DFT results

neutral Fe atom interacting with a neutral Bi atom in vacuum, lowest electronic state found, head-on collision, by centre-of-mass energy; scalar-relativistic LDA (remark: not checked against measurements); r_min at 300 eV: 0.900 Å; r_min at 1000 eV: 0.663 Å; r_min at 3000 eV: 0.4838 Å
otherwise H-covered diamond(111), reaction C2H2(g) → C2H2* (addition to dangling bonds; one C atom bonds to each site) at two neighbouring top atoms (bare C and bare C), 0.88 nm² cell; r2SCAN+rVV10 (remark: this method missed its lab check on barriers; a spin crossing wasn't calculated; its electronic state is in doubt); ΔE‡ (from the adsorbed state): 0.04 eV; reverse activation barrier Ea(rev): 4.15 eV; overall kinetic barrier (largest cumulative energy climb between any state and a later one): 0.04 eV
Au in #225, F(i) center; r²SCAN (remark: not checked against measurements); formation energy relative to the most stable F site: 0.78 eV
bare Mo(110), surface Mo atom (bonded to 10 Mo, and to Br of the adsorbate; level with the adsorbate-free surface's top heavy atom; one of 3 alike) beside reacted HBr (split into Br (on Mo) and H (on Mo)), coverage 0.89 per nm²; r2SCAN ΔSCF on r2SCAN+rVV10 geometries (remark: other products may be lower); Mo 3d5/2 core-electron binding energy (CEBE) from EF on a scale anchored to one measured line: 227.72 eV; Mo 3d5/2 BE shift from the substrate signal: -0.17 eV; Mo 3d5/2 initial-state shift vs. the substrate line: -0.02 eV; final-state contribution to the Mo 3d5/2 core-level shift relative to the substrate peak: -0.15 eV
cyclo[CH(SiH3)CHCHCHCH] adsorbed on Si-terminated C49-TiSi2(021) (axes a < c < b); rev-vdW-DF2; longest carbon-carbon bond length in the adsorbate: 1.57 Å
a-InGaZnO (In:Ga:Zn = 2:1:2), O atom (bonded to 1 Ga and 2 Zn; to 1 Ga and 3 Zn without the defect; 2.88 Å from the defect) at an O vacancy (charge +2; the missing O was bonded to 1 In and 2 Ga; nearest metals Ga at 2.6 Å, In at 2.7 Å, Ga at 2.8 Å, Zn at 3.3 Å and Ga at 3.3 Å); HSE06 on r2SCAN geometries (remark: such values missed their lab check; a learned potential made the glass); ¹⁷O quadrupole coupling constant (C_Q): -2.93 MHz
amorphous SiBCN with 8 at.% H (Si28B24N54C8H10 model), reaction B-N + NH3 → B-NH2 + H-N of one molecule with one B-N bond, at one 1.44 Å bond picked as typical, with the attacked B bonded to 2 N and 1 C, and the leaving N to 2 B and 1 Si at angles of 98° and 129° to the bond, in the product; r2SCAN+rVV10 (remark: the glass is a bond-switching model; the attacked bond doesn't fully break); d(B–N) between the attacked and leaving atoms: 1.64 Å; separation between the B under attack and the incoming molecule's N: 1.52 Å; N–H distance (N from the molecule, H the transferred atom): 2.43 Å; N···H distance (leaving atom to transferred atom): 1.03 Å
a-Al2O3 slab with 7.2 surface OH per nm², reaction [C6H5N]H* + HfCl4 → [C6H5N]HfCl3* + HCl at a full inhibitor layer of aniline (bound by aniline + OH* → C6H6N* + H2O; 4.5 per nm²), less one molecule per cell,, 1.11 nm² cell; r2SCAN+rVV10 (remark: one patch of a glass that a learned potential made; the slab has a lower form); d(H–Cl) of the reacting pair at the TS: 1.35 Å; d(Hf–N) of the reacting pair at the TS: 2.08 Å; d(N–H) of the reacting pair at the TS: 1.92 Å; d(Hf–Cl) of the reacting pair at the TS: 2.68 Å
InGaZnO4 with an amorphous structure, In atom (bonded to 6 O at 2.04 to 2.64 Å), defect-free, quenched sample 6; r²SCAN (remark: such values missed their lab check, which had only other elements; a learned potential made the glass); ¹¹⁵In nuclear quadrupole coupling constant (C_Q): 157 MHz; EFG tensor asymmetry: 0.33
β-Si3N4(10-10) with 4.5 × 10¹⁴ NH2/cm² and 4.5 × 10¹⁴ NH/cm², etch step (*N)3Si(NH2) + HF(g) + NH3(g) → (*N)3SiF + NH3(g) + NH3(g) (HF replacing NH2, with NH3 as the proton's relay), 1.32 nm² cell; HSE06-D3(BJ)//r2SCAN+rVV10 with a CCSD(T) cluster correction (remark: r2SCAN+rVV10 missed its lab check on barriers); activation barrier (from an intermediate): 0.77 eV; ΔETS vs. isolated reactants: -0.45 eV; reverse barrier height measured from the adsorbed product state: 1.20 eV; overall energy barrier (largest increase from any state to a subsequent one, including desorption): 0.77 eV
gas-phase addition of SiH4 to WOF4 to form WH(SiH3O)F4; transition-state theory with Eckart tunneling on PW6B95-D3(BJ)//ωB97X-D3(BJ) (remark: not checked against measurements; may be far slower at low pressure); log10 rate constant (cm3 molecule-1 s-1, 100 °C, high-P limit): -27.6; log10 rate constant (cm3 molecule-1 s-1, 200 °C, high-P limit): -24.5; log10 rate constant (cm3 molecule-1 s-1, 300 °C, high-P limit): -22.4; log10 rate constant (cm3 molecule-1 s-1, 400 °C, high-P limit): -20.9
exit-channel complex of the gas-phase ZrF4 + SiH3 → ZrF3 + SiH3F abstraction, doublet; ωB97M-V//ωB97X-D3(BJ) (remark: not checked against measurements); relative enthalpy ΔH at 298 K (isolated reactants taken as zero): -16.5 kJ/mol
the asymmetric 54° grain boundary (-10 -3 -1)/(9 4 -3) in θ-CuAl2; r²SCAN; ΔV/A: 0.04 Å; minimum Al-Al internuclear distance: 2.59 Å; closest Al-Cu approach: 2.36 Å; minimum Cu-Cu internuclear distance: 2.38 Å
monoclinic HfO2, space group P21/c, doped with aluminum (6.25% of cation sites) and containing 1.56% compensating oxygen vacancies, clamped to the polar phase's (111) plane at +1% biaxial strain, in its own lowest orientation, one quasi-random Hf30Al2O63 cell; r2SCAN+rVV10 (remark: not checked against measurements; the monoclinic phase is strongly distorted); computed band gap (counting any defect levels): 4.66 eV
a-SiO2 slab with 4.1 surface OH per nm², reaction [C6H4N3]* + MoO2Cl2 → Cl* + [C6H4N3]MoO2Cl at a full inhibitor layer of benzotriazole (bound by benzotriazole + OH* → C6H4N3* + H2O; 2.1 per nm²), 1.45 nm² cell, gas at 10 Pa; transition-state theory on rev-vdW-DF2//r2SCAN+rVV10 (remark: not checked against measurements; an unconfirmed saddle; one patch of a glass that a learned potential made; the slab has a lower form; with estimated vibrations); log k (base 10, k in s⁻¹) for the surface reaction from the adsorbed state at 400 °C: 2.3
Na2PdH2 in I4/mmm, r2SCAN structure; r2SCAN + Boltzmann transport with a constant relaxation time (remark: this method missed its lab check on Hall coefficients for a constant mean free path; so anisotropic that a polycrystal's value can lie far from the mean); weak-field ordinary Hall coefficient at 295 K with the magnetic field along the a axis: -99.6 ×10⁻¹⁰ m³/C; ordinary part of the weak-field Hall coefficient at 295 K for H//c (RH < 0 if electron-like): -12.8 ×10⁻¹⁰ m³/C; directional mean of the ordinary Hall coefficient for ωcτ ≪ 1 at 295 K (RH < 0 for electrons): -70.7 ×10⁻¹⁰ m³/C
near-interface regular Ga–O bond, a-Al2O3 on a-InGaZnO4, 1.1 Å into the amorphous InGaZnO4 from interface 2, total charge 0, reaction: Ga-O + H2 → Ga-H + H-O; HISS + transition-state theory with a kT/h prefactor (remark: one path at one site in one model; may include a change elsewhere in the stack; not checked against measurements); lg(kf/s⁻¹), ZPE-corrected, at 125 °C: 6.8; lg(kf/s⁻¹), ZPE-corrected, at 400 °C: 9.5; log10(k_rev/s⁻¹) with zero-point energy correction at 125 °C: 10.7; log10(k_rev/s⁻¹) with zero-point energy correction at 400 °C: 11.8
Sn-doped GaN (P63mc, 2.78% of Ga sites substituted, 1.2×10²¹ cm⁻³), periodic array of neutral dopants, at the undoped r2SCAN lattice, no spin-orbit coupling; TASK on r2SCAN geometries (remark: not checked against measurements); EF − EC (rigid-band approximation, undoped host at the same electron concentration): 1.325 eV; rigid-band DOS at EF of the host at the same n-type carrier concentration: 2e+21 per eV per cm³
H-transfer step from adsorbed CH3C(C)CCH3 to the Ru(0001) surface, CH3C(C)CCH3* → CH3C(C)CCH2* + H*; r2SCAN+rVV10//rev-vdW-DF2 (remark: not checked against measurements); energy of reaction with all species adsorbed separately: -0.35 eV
gaseous ZrH2F2, name: difluorodihydridozirconium; binary-encounter-Bethe (BEB) theory on Hartree-Fock orbitals with an ωB97M-V threshold (remark: not checked against measurements; Hartree-Fock's electronic state may differ from DFT's); maximum total electron ionization cross section σ_max: 6.43 Å²; electron energy at the peak of the ionisation cross section: 92 eV
tin-doped penta-PdS2 monolayer, tin on the sulfur site, free-standing; rev-vdW-DF2 (remark: depends on the cell's size; a lower bound, as the guest's own compounds aren't counted; not checked against measurements); formation energy of the neutral defect (S-rich, Sn from α-Sn): 1.03 eV; formation energy of the neutral defect (Pd-rich, Sn from α-Sn): 0.74 eV
sinoite (Si2N2O), O(N) center, in its lowest form at each charge; HSE06 (remark: not checked against measurements); minimum principal component of the elastic dipole tensor, charge state +1, Fermi level at the valence band maximum (positive for expansion): -6.6 eV; second-largest principal value of the elastic dipole tensor Pij at q = +1 with the Fermi level at the valence band edge (positive sign for expansion): -4.7 eV; largest principal value of the elastic dipole tensor in charge state +1 with the Fermi level at the VBM (positive for lattice expansion): -1.9 eV
Si3N4 on the polar faces of GaN, N atom (bonded to 1 H at 1.03 Å, 2 Si at 1.90 to 1.91 Å and 1 Ga at 2.11 Å; 4.0 Å from the defect's centre; 1.4 Å into the amorphous Si3N4 from the interface at the Ga face (0001) of GaN) at a Ga dangling bond (backed by three N) (charge +1; 1.1 Å into the GaN from the interface at the Ga face (0001) of GaN) in a stack; HSE06 ΔSCF (remark: atoms' shifts narrowly missed their lab check; one small model of the interface); N 1s core-level shift relative to the same atom in the defect-free structure: 0.49 eV
CH3N(CH2)NH2* → CH3NCH2* + NH2* on the Mo/N-terminated β-Mo2N(001) surface; optB88-vdW//rev-vdW-DF2 (remark: the same calculation in rev-vdW-DF2 missed its lab check); forward activation barrier from the adsorbed reactant: 0.27 eV
a shorted capacitor of polar (Pca21) HfO2 (001) between Nb-ended NbN(111) electrodes, 8 cation planes thick, rock-salt NbN strained to fit the film, abrupt single-domain model, polarization counted from cubic fluorite, at the interface that the polarization points toward; r2SCAN+rVV10 (remark: not checked against measurements); interplanar distance from the film's interfacial cation layer to the nearest electrode plane: 2.58 Å; buckling Δz of the first electrode plane: 0.45 Å; Bader charge per unit area of the electrode half nearer the interface: 1.60 e/nm²; mean O Bader charge (outermost O sites of the film): -1.32 e; greatest out-of-plane protrusion of the film's O atoms past its interfacial cation layer: 0.93 Å
a-InGaZnO (In:Ga:Zn = 1:2:1), O atom (bonded to 3 Ga; 2.36 Å from the defect) at an O vacancy holding two H (charge +2; as one H on metal and a hydroxyl; the missing O was bonded to 2 In, 1 Ga and 1 Zn; nearest metals Zn at 2.0 Å, Ga at 2.1 Å, In at 2.5 Å, In at 2.9 Å and Ga at 3.2 Å); LAK on r2SCAN geometries (remark: such values missed their lab check; a learned potential made the glass); ¹⁷O quadrupole coupling constant (C_Q): 5.14 MHz
interstitial H in amorphous In-Ga-Zn oxide (In:Ga:Zn = 1:4:1), 174-atom sample no. 8; HSE06 (relaxed in HSE06) + transition-state theory with r2SCAN prefactors (remark: a learned potential made the glass; the activation energy is too high, to judge by measurements); log10 of the defect diffusion coefficient in cm²/s at 100 °C, with the Fermi level at the CBM and trapping at charge -1: -20.0; log10 of the defect diffusion coefficient in cm²/s at 200 °C, with the Fermi level at the CBM and trapping at charge -1: -15.8; log10 of the defect diffusion coefficient in cm²/s at 300 °C, with the Fermi level at the CBM and trapping at charge -1: -13.1; log10 of the defect diffusion coefficient in cm²/s at 400 °C, with the Fermi level at the CBM and trapping at charge -1: -11.2
pristine RuAl(110), N atom (in C8H24N4Ta; bonded to 2 C and Ta; N-C 1.45 to 1.46 Å, N-Ta 2.01 Å) of reacted Ta(NMe2)5 (split into C8H24N4Ta (on Al and Ru), C2H5N (on Al and Ru) and H (on Ru)), coverage 1.00 per nm²; PBEsol ΔSCF on r2SCAN+rVV10 geometries (remark: not checked against measurements; other products may be lower); N 1s binding energy plus the adsorbate-free surface's work function, minus the mean 1s binding energy of the inequivalent N atoms bonded to 2 C and Ta in gas-phase Ta(NMe2)5: 0.31 eV
CH2CCH2/Co(0001); optB88-vdW//rev-vdW-DF2 (remark: the same calculation in rev-vdW-DF2 missed its lab check on binding energies; the program warned about an electronic state); harmonic ΔG_ads at 200 °C, 10 Pa: -0.40 eV; harmonic ΔG_ads at 300 °C, 10 Pa: -0.14 eV; harmonic ΔG_ads at 400 °C, 10 Pa: 0.12 eV
single aluminum adatom on suspended monolayer ZrS2 (1T polytype) without defects, where it lands, in a periodic sheet of 48 atoms; HSE06+rVV10 on r2SCAN+rVV10 geometries; E_HOMO vs. vacuum level on the side with the atom: -5.15 eV; LUMO energy relative to the vacuum level on the atom's side: -4.90 eV
Ti-doped m-Hf0.5Zr0.5O2 (P21/c), 6.25 cat% Ti, clamped to the polar phase's (001) plane at -3% biaxial strain, in its own lowest orientation, one quasi-random Hf15Zr15Ti2O64 cell; r²SCAN (remark: not checked against measurements); mean static dielectric constant at fixed strain: 18.9; out-of-plane static dielectric constant (constant strain, long axis parallel to the film normal, twofold axis perpendicular to it): 16.0; average high-frequency dielectric constant ε∞: 4.86; minimum principal value of the static relative permittivity tensor at fixed strain: 15.4; intermediate principal static dielectric constant (strain-clamped): 20.1; greatest principal value of the static relative permittivity tensor at zero strain change: 21.2
SiCl2F* on mixed Ru/Si-terminated RuSi(110) (CsCl structure); rev-vdW-DF2; minimum bond length from adsorbed-species silicon to surface ruthenium: 2.35 Å; minimum bond length from adsorbed-species chlorine to surface ruthenium: 2.58 Å; internal F-Si bond length of the adsorbate: 1.61 Å; longest Si-Cl bond length in the adsorbate: 2.21 Å